Computed values

[DFT (LDA)] HfZrPt2Ga4 [Amm2]: density of electronic states g(E) within roughly 0.2 eV on either side of the Fermi level = 0.396 states/eV per atom
[hybrid DFT (HSE06)] Nb2Si [P-62m, No. 189]: density of electronic states g(E) within roughly 0.2 eV on either side of the Fermi level = 0.738 states/eV per atom
[DFT (r2SCAN)] YbNi4Cd [F-43m], -1% biaxial strain in the (111) plane: density of electronic states g(E) within roughly 0.2 eV on either side of the Fermi level = 2.658 states/eV per atom, strain-induced change in total energy = 2.354 meV atom⁻¹, average in-plane normal stress (+ tensile, − compressive) = -2.819 GPa
[DFT (LDA)] B2 IrAl [Pm-3m]: density of electronic states g(E) within roughly 0.2 eV on either side of the Fermi level = 0.260 states/eV per atom, mean Fermi speed = 3.731 10⁵ m/s
[DFT (PBEsol)] Mo2RhPt [Pmmm, No. 47]: density of electronic states g(E) within roughly 0.2 eV on either side of the Fermi level = 0.762 states/eV per atom, mean Fermi speed = 4.302 10⁵ m/s, isotropic shear modulus μ (Hill approximation) = 164.3 GPa, VRH Young's modulus = 416.6 GPa, Hill-averaged Poisson ratio = 0.268, longitudinal wave velocity of the polycrystalline aggregate = 6.094 km s⁻¹
[HISS+SOC] LaPt2Ge2 [I4/mmm, No. 139]: density of electronic states g(E) within roughly 0.2 eV on either side of the Fermi level = 0.438 states/eV per atom
[hybrid DFT (HSE06)] Fe5Ga [C2/m], +1.6% uniaxial strain along [010]: density of electronic states g(E) within roughly 0.2 eV on either side of the Fermi level = 0.364 states/eV per atom, electron spin polarization in an energy window around EF = -38.75 %, maximum atom-resolved spin moment = 3.074 μ_B, strain-induced change in total energy = 2.342 meV atom⁻¹, uniaxial stress (tension positive) = 3.562 GPa
[vdW-DF3-opt2] SrMg2In [F-43m] (remark: doubtful): density of electronic states g(E) within roughly 0.2 eV on either side of the Fermi level = 0.437 states/eV per atom, mean Fermi speed = 6.948 10⁵ m/s
[LAK] ZrTe [P-6m2], +0.75% uniaxial strain along [11-20]: density of electronic states g(E) within roughly 0.2 eV on either side of the Fermi level = 0.146 states/eV per atom, strain-induced change in total energy = 0.332 meV atom⁻¹, uniaxial stress (tension positive) = 0.631 GPa
[PBEsol+SOC] YErC4 [Cmmm, No. 65], using the LaYC4 cell parameters: density of electronic states g(E) within roughly 0.2 eV on either side of the Fermi level = 1.351 states/eV per atom, maximum atom-resolved spin moment = 2.288 μ_B, max. abs. orbital moment on a single atom = 3.322 μ_B
[SG4] In5N4As [Imm2, No. 44]: density of electronic states g(E) within roughly 0.2 eV on either side of the Fermi level = 0.101 states/eV per atom
[DFT (PBEsol)] AgRh2Si [P4/mmm, No. 123]: density of electronic states g(E) within roughly 0.2 eV on either side of the Fermi level = 0.459 states/eV per atom, mean Fermi speed = 5.236 10⁵ m/s, isotropic shear modulus μ (Hill approximation) = 78.15 GPa, VRH Young's modulus = 207.4 GPa, stiffness matrix element C11 = 346.8 GPa, stiffness matrix element C12 = 132.3 GPa